Computed values

| Compound | Case | Functional | Result |
|---|---|---|---|
| Mg-doped polar orthorhombic HfO2 (Pca2₁) with Mg on 3.12% of cation sites and charge-compensating vacancies on 1.56% of O sites | clamped to the polar phase's (111) plane at 0% biaxial strain, in its own lowest orientation, one quasi-random Hf31MgO63 cell | r2SCAN+rVV10 | mean net Bader charge of Mg 1.77 e; mean net Bader charge of Hf 2.73 e; mean net Bader charge of O -1.37 e |
| antipolar orthorhombic (Pbca) Hf0.5Zr0.5O2 with Mg on 3.12% of the cation sites and compensating vacancies on 1.56% of the O sites | clamped to the polar phase's (111) plane at +3% biaxial strain, in its own lowest orientation, one quasi-random Zr16Hf15MgO63 cell | r2SCAN+rVV10 | mean net Bader charge of Mg 1.77 e; mean net Bader charge of Hf 2.73 e; mean net Bader charge of Zr 2.69 e; mean net Bader charge of O -1.36 e |